Calculated properties

[WO3(C2H4NO2)(C2H5NO2)]- (solvent: water), distorted octahedral, singlet, ligand bound by 1 amine N and 2 carboxyl O, protonated at amine N; ligand, in any protonation state: glycinate
functional: ωB97M-V/SMD//B3LYP-D4 with no outer waters
highest occupied molecular orbital (HOMO) energy: -9.907 eV
LUMO eigenvalue (state may have diffuse character): 0.878 eV
solvation free energy (continuum model): -450.6 kJ mol⁻¹
electric dipole moment with respect to the center of mass: 22.22 D

aqueous [GeCl3]⁻, trigonal pyramidal, singlet
functional: ωB97M-V/SMD//B3LYP-D4 with no outer waters
highest occupied molecular orbital (HOMO) energy: -8.588 eV
LUMO eigenvalue (state may have diffuse character): 0.951 eV
solvation free energy (continuum model): -190.8 kJ mol⁻¹
electric dipole moment with respect to the center of mass: 3.87 D

aqueous-phase [As(H3SiO4)2(OH)], trigonal pyramidal, singlet, ligand bound by 2 O, protonated at O ×6; ligand, in any protonation state: silicate
functional: ωB97M-V/SMD//B3LYP-D4 with no outer waters
highest occupied molecular orbital (HOMO) energy: -10.367 eV
LUMO eigenvalue (state may have diffuse character): 0.609 eV
solvation free energy (continuum model): -147.3 kJ mol⁻¹
total dipole μ_tot: 10.76 D

[Cu(C9H6NO)(H2O)4]⁺ dissolved in water, octahedral, doublet, ligand bound by 1 phenolic O and 1 ring N; ligand, in any protonation state: 8-hydroxyquinolinate
functional: ωB97M-V/SMD//B3LYP-D4 with no outer waters
highest occupied molecular orbital (HOMO) energy: -7.863 eV
LUMO eigenvalue (state may have diffuse character): -0.355 eV
solvation free energy (continuum model): -283.0 kJ mol⁻¹
electric dipole moment with respect to the center of mass: 9.93 D

[V(C2H5O7P2)(OH)(H2O)3]- (solvent: water), octahedral, triplet, ligand bound by 2 phosphoryl O, protonated at alcohol O and phosphoryl O; ligand, in any protonation state: 1-hydroxyethane-1,1-diphosphonate
functional: ωB97M-V/SMD//B3LYP-D4 with no outer waters
highest occupied molecular orbital (HOMO) energy: -9.042 eV
LUMO eigenvalue (state may have diffuse character): 0.555 eV
solvation free energy (continuum model): -392.3 kJ mol⁻¹
electric dipole moment with respect to the center of mass: 19.24 D

aqueous-phase [Y(SO4)(OH)(H2O)6], dodecahedral, singlet, ligand bound by 1 sulfuryl O; ligand, in any protonation state: sulfate
functional: ωB97M-V/SMD//B3LYP-D4 with no outer waters
highest occupied molecular orbital (HOMO) energy: -9.863 eV
LUMO eigenvalue (state may have diffuse character): 0.480 eV
solvation free energy (continuum model): -337.1 kJ mol⁻¹
total dipole μ_tot: 21.52 D

[Fe(C6H5N3)2(H2O)4]³⁺ complex in water, octahedral, sextet, ligand bound by 2 ring N, protonated at ring N ×2; ligand, in any protonation state: benzotriazole
functional: ωB97M-V/SMD//B3LYP-D4 with no outer waters
highest occupied molecular orbital (HOMO) energy: -9.524 eV
LUMO eigenvalue (state may have diffuse character): -2.731 eV
solvation free energy (continuum model): -1550.3 kJ mol⁻¹
electric dipole moment with respect to the center of mass: 19.52 D

[Ga(C8H4O4)(H2O)4]⁺ dissolved in water, octahedral, singlet, ligand bound by 2 carboxyl O; ligand, in any protonation state: phthalate
functional: ωB97M-V/SMD//B3LYP-D4 with no outer waters
highest occupied molecular orbital (HOMO) energy: -9.551 eV
LUMO eigenvalue (state may have diffuse character): 0.351 eV
solvation free energy (continuum model): -518.7 kJ mol⁻¹
electric dipole moment with respect to the center of mass: 25.94 D